C20F18N4 (P-1, No. 2) was studied in DD-RSH-CAM, where its calculated band gap equals 4.89 eV. Within DFT-PBEsol, LiNbO2 (P63/mmc) is found to have a calculated band gap of 1.66 eV. Ni3PtS6 (R32, No. 155) was studied in DFT-HSE06, where its calculated band gap equals 0.00 eV. Al5NPAs3 (R3m, No. 160) (at 3 GPa) was studied in HSE12s, where its calculated band gap equals 0.65 eV. VZrSnTe6 (Cm, No. 8) was studied in DFT-HSE06, where its calculated band gap equals 0.00 eV. CaRh3Ge2 (P6/mmm) (-3% uniaxial strain along [0001]) was studied in HISS, where its calculated band gap equals 0.00 eV. Within DFT (LDA), open-framework elemental silicon (Si24) (Cmcm, No. 63) (-0.8% uniaxial strain along [001]) is found to have a calculated band gap of 0.39 eV. Experimentally, unstrained Si (Si24, orthorhombic, Cmcm) has a band gap of 1.3 eV (direct, approximate value). InBiSe2 (R3m) (R3m order with 40% unlike pairs) was studied in DFT-HSE06, where its calculated band gap equals 0.85 eV. Hf5Mg (P-62m, No. 189) (on the lattice of MgAg5) was studied in DFT-HSE06, where its calculated band gap equals 0.00 eV. InGaB2N4 (I-42m) was studied in DFT-r2SCAN, where its calculated band gap equals 2.36 eV. Within GW (G0W0 from PBE), β-Cu2BaS2 is found to have a calculated band gap of 0.91 eV. As measured, Cu2BaS2 (phase not stated) has a band gap of 2.3 eV. AlAu3 (I4/mmm, No. 139) (on the lattice of Pd3Al) was studied in DFT-PBEsol, where its calculated band gap equals 0.00 eV. Within DFT (LDA), Al4AuCuHf6 (I4/mmm, No. 139) is found to have a calculated band gap of 0.00 eV. Within GW (G0W0 from PBE), MoH3F3 (R3m, No. 160) is found to have a calculated band gap of 4.56 eV. Within DFT-HSE06, La4RuZn3 (Pmm2) is found to have a calculated band gap of 0.00 eV. Within MN12-SX, In3ScO6 (R-3) (+5.4% shear strain between [11-20] and [0001]) is found to have a calculated band gap of 2.72 eV.